In solute at the Σ7(321)[-111] STGB of fcc Cu, 1 solute atom per 0.96 nm² | r²SCAN (remark: this method missed its lab check) | segregation energy at the most stable site, relative to a substitutional site in bulk Cu (negative = favorable segregation): -0.77 eV